Computed values

We ran non-SCC DFTB (tight binding) on 2H-silicon carbide (initially wurtzite) and found that its energy per atom referenced to the R3m structure is 8.96 meV atom⁻¹.